Computed values

Compound & System & Method & Remark & O(film)–Mo(electrode) contacts per unit interface area [per nm²] & Minimum distance between O in the film and Mo in the electrode [Å] & Average O–Mo contact length (O in the film, Mo in the electrode) [Å] & Hf(film)–Mo(electrode) contacts per unit interface area [per nm²] & Minimum distance between Hf in the film and Mo in the electrode [Å] & Average Hf–Mo contact length (Hf in the film, Mo in the electrode) [Å] \\
\hline
a shorted capacitor of polar (Pca21) Hf0.5Zr0.5O2 (001) between Mo(110) electrodes & 8 cation planes thick, ordered alloy, bcc Mo strained to fit the film, abrupt single-domain model, polarization counted from cubic fluorite, with 1/6 O removed for each outermost cation at its top interface, polarized away from the top interface, at the interface that the polarization points away from & r2SCAN+rVV10 & not checked against measurements & 15.1 & 2.09 & 2.18 & 12.6 & 2.81 & 3.39 \\